DFT results

Al4Ir3Fe in I4/mmm by DFT-r2SCAN -> occupation n_3d per Fe atom 7.2, occupied Fe 3d band center relative to the Fermi level -1.19 eV, occupation n_5d per Ir atom 8.2, occupied Ir 5d band center relative to the Fermi level -3.53 eV, occupation n_3p per Al atom 2.2, occupied Al 3p band center relative to the Fermi level -4.73 eV
NiPbLi2O4 in Imma by r²SCAN+U -> heat of formation -1.53 eV atom⁻¹
C18H11IN2O in P-1 by r²SCAN+rVV10 -> EFG tensor eigenvalue Vzz for O -17.0 ×10²¹ V/m², EFG asymmetry parameter η at the O site 0.02, size of the O NMR quadrupolar coupling CQ 10.5 MHz, highest ν_NQR(O) 3.16 MHz, EFG tensor eigenvalue Vzz for I 109 ×10²¹ V/m², EFG asymmetry parameter η at the I site 0.07
CaIr5Zn7 in Imm2 by DFT-r2SCAN -> R at λ = 450 nm 52 %, R at λ = 550 nm 57 %, R at λ = 633 nm 56 %, R at λ = 650 nm 57 %
TiAu4In in Pmmm by DFT-r2SCAN -> Curie–Weiss temperature 137 K
NaMn6P7O24 in P21/m by r²SCAN+U -> stiffness coefficient c44 29.6 GPa, stiffness coefficient c55 53.1 GPa, stiffness coefficient c66 35.1 GPa, stiffness coefficient c15 0.5 GPa, stiffness coefficient c25 12.1 GPa, stiffness coefficient c35 -6.0 GPa
PtCo2La6 in P-31m by r²SCAN+rVV10 -> ε2 at 3 eV excluding the intraband (Drude) term 11, ε2 at 5 eV excluding the intraband (Drude) term 4.8
BaRbBr3 in Pnma by r²SCAN+rVV10 -> heat of formation -2.31 eV atom⁻¹
tantalum tetratelluride in P4/mcc by r²SCAN+rVV10 -> EFG tensor eigenvalue Vzz for Ta -1.65 ×10²¹ V/m², EFG asymmetry parameter η at the Ta site 0.00, size of the Ta NMR quadrupolar coupling CQ 126 MHz, highest ν_NQR(Ta) 27.0 MHz, EFG tensor eigenvalue Vzz for Te 43.4 ×10²¹ V/m², EFG asymmetry parameter η at the Te site 0.28
AuAg3Mg4 in R-3m by DFT-r2SCAN -> R at λ = 450 nm 84 %, R at λ = 550 nm 81 %, R at λ = 633 nm 72 %, R at λ = 650 nm 71 %
ReTcO6 in Fm-3m by DFT-r2SCAN -> ε2 at 3 eV excluding the intraband (Drude) term 10, ε2 at 5 eV excluding the intraband (Drude) term 2.1
CaZnBi2 in P4/nmm by r²SCAN+rVV10 -> avg. Bader vol. (Ca) 15.3 Å3, avg. Bader vol. (Zn) 18.6 Å3, avg. Bader vol. (Bi) 37.2 Å3
Al4CuPt3Y2 in P-4m2 by DFT-r2SCAN -> spectral extent of optical hyperbolicity 0.00 eV, average interband ε₂ between 800 and 2500 nm 41
Tc2Dy5O12 in C2/m by r²SCAN shifted to the HSE06 gap (remark: 4f levels left out) -> calculated absorption onset energy minus bandgap 0.11 eV, absorption threshold for vertical transitions at α = 10 μm⁻¹ 1.31 eV, 589 nm absorption coefficient due to k-conserving transitions 0.00 per μm, maximum theoretical PV efficiency for a 0.5-micrometer-thick absorber (direct absorption only) 16.4 %
NpCs2Te3 in Cmcm, 237Np Mössbauer spectroscopy by r²SCAN+rVV10 -> neptunium isomer shift referenced to NpAl2 13 mm/s
C10H8Br2Cl2CuN2 in P21/c by r²SCAN+rVV10 -> occupation n_2p per C atom 2.8, C 2p-band center vs. VBM (occupied states) -5.76 eV, occupation n_4p per Br atom 5.6, Br 4p-band center vs. VBM (occupied states) -1.45 eV, occupation n_3p per Cl atom 5.0, Cl 3p-band center vs. VBM (occupied states) -3.75 eV